Simulation summary

Task: estimate the PBEsol result for B3 MgO.
Answer: G_H 45.59 GPa, Hill Young's modulus E_H 121.4 GPa, C11 145.7 GPa, C12 106.8 GPa and C44 79.66 GPa
In the lab, MgO (cubic, Fm-3m) shows a Young's modulus of 300 GPa (polycrystal, 293 K). In the lab, MgO (periclase, Fm-3m) shows a shear modulus of 130.3 GPa (298 K).

Q: What does MACE-MPA-0 (machine-learned potential) give for ZrNb3C3 (space group #160)?
A: The G_H is 50.24 GPa, the Hill Young's modulus E_H is 140.3 GPa, the C11 is 408.7 GPa, the C12 is 157.1 GPa, the C13 is 142.4 GPa and the C33 is 342.1 GPa.

Q: What does PBEsol give for Cu2GaAlO4 (space group #51)?
A: The G_H is 71.72 GPa, the Hill Young's modulus E_H is 189.2 GPa, the Poisson's ratio from the Hill-averaged bulk and shear moduli is 0.319, the longitudinal wave velocity of the polycrystalline aggregate is 6.857 km/s and the polycrystalline transverse sound velocity is 3.535 km/s.

Q: What does PET-OMAD-S (machine-learned potential) give for Cd4HgSeTe4 (space group Imm2)?
A: The G_H is 13.48 GPa, the Hill Young's modulus E_H is 36.47 GPa, the Poisson's ratio from the Hill-averaged bulk and shear moduli is 0.353, the longitudinal wave velocity of the polycrystalline aggregate is 3.086 km/s, the polycrystalline transverse sound velocity is 1.472 km/s and the θ_D^el is 153.5 K.

Q: What does PET-MAD-S 1.6 (machine-learned potential) give for Cs2KNaOAt2 (space group #71)?
A: The G_H is 5.53 GPa, the Hill Young's modulus E_H is 14.23 GPa, the highest phonon frequency at q = 0 for the cell used in the calculation is 255.4 cm^-1, the Poisson's ratio from the Hill-averaged bulk and shear moduli is 0.287, the longitudinal wave velocity of the polycrystalline aggregate is 2.046 km/s and the polycrystalline transverse sound velocity is 1.118 km/s.

Q: What does SevenNet-0 (machine-learned potential) give for ordered Ba0.5Sr1.5Zn (space group #99)?
A: The G_H is 7.64 GPa, the Hill Young's modulus E_H is 19.78 GPa, the C11 is 31.23 GPa, the C12 is 6.98 GPa, the C13 is 9.40 GPa and the C33 is 29.68 GPa.

Task: estimate the MACE-MPA-0 (machine-learned potential) result for BaAuO2 (space group #194).
Answer: G_H 12.77 GPa, Hill Young's modulus E_H 34.71 GPa, C11 56.84 GPa, C12 24.51 GPa, C13 31.52 GPa and C33 96.32 GPa

Task: estimate the MACE-MPA-0 (machine-learned potential) result for Mn2CoIn (space group P4mm).
Answer: G_H 49.37 GPa, Hill Young's modulus E_H 123.5 GPa, C11 121.8 GPa, C12 68.14 GPa, C13 69.51 GPa and C33 92.37 GPa